DFT results

With DD-PBE0 on HSE06 geometries, we obtain for a defect pair of a substitutional Ca impurity at the Ga site and a substitutional Fe impurity at the Ga site in wurtzite GaN (space group P6_3mc, No. 186) (charge 0, spin 2, about Cs symmetry, nucleus: Ga with 4 N at 1.94 to 1.96 Å, 3.21 Å from the atom with the most spin, mean of 2 alike) (remark: the isotropic part lacks core polarization) an isotropic hyperfine parameter a(⁶⁹Ga) of 10.3 MHz and a Ga-69 dipolar hyperfine constant A_dip (A∥ = A_iso + 2A_dip) of 1.55 MHz.
With DD-PBE0 on HSE06 geometries, we obtain for a substitutional Re impurity at the Ga site in beta-Ga2O3 (charge +1, spin 3/2, on the Ga site with 6 O at a mean 2.00 Å, about Cs symmetry, nucleus: Ga with 4 O at 1.82 to 1.85 Å, 3.39 Å from the atom with the most spin, mean of 2 alike) (remark: the isotropic part lacks core polarization) an isotropic hyperfine parameter a(⁶⁹Ga) of 15.2 MHz and a Ga-69 dipolar hyperfine constant A_dip (A∥ = A_iso + 2A_dip) of 1.15 MHz.